rev-vdW-DF2 predicts that CH$_{3}$C(CH$_{2}$)CH$_{3}$_ads on molybdenum (110) has a zero-point energy change on adsorption of -0.06 eV, a net Bader charge on the adsorbate of -0.69 e, a work function change on adsorption (one adsorbate per 1.12 nm²) of -0.55 eV and a highest harmonic wavenumber of the adsorbate of 3001 cm-1.